a metal-ferroelectric-metal stack of (001)-oriented P4mm PbZr0.5Ti0.5O3 and Cr(001) electrodes at zero bias (17 cation planes thick, ending in PbO, ordered alloy, bcc Cr strained to fit the film, abrupt single-domain model, at the interface that the polarization points toward) was studied in r2SCAN+rVV10 (remark: not checked against measurements), where its N_contacts/A for O(film)–Cr(electrode) equals 6.3 per nm², its shortest O(film)–Cr(electrode) distance equals 1.91 Å, its average O(film)–Cr(electrode) bond length equals 1.96 Å, its N_contacts/A for Pb(film)–Cr(electrode) equals 18.9 per nm², its shortest Pb(film)–Cr(electrode) distance equals 2.52 Å and its average Pb(film)–Cr(electrode) bond length equals 3.11 Å.

Within r2SCAN+rVV10, a shorted capacitor of tetragonal (P4mm) BaTiO3 (001) between Cr(001) electrodes (17 cation planes thick, ending in BaO, bcc Cr strained to fit the film, started as one domain, polarity named as it started, at the interface that the polarization points away from) (remark: not checked against measurements; the film split into two opposed domains, so its polarization and field are only means) is found to have a N_contacts/A for O(film)–Cr(electrode) of 6.4 per nm², a shortest O(film)–Cr(electrode) distance of 1.76 Å, an average O(film)–Cr(electrode) bond length of 1.76 Å, a N_contacts/A for Ba(film)–Cr(electrode) of 31.8 per nm², a shortest Ba(film)–Cr(electrode) distance of 2.73 Å and an average Ba(film)–Cr(electrode) bond length of 3.46 Å.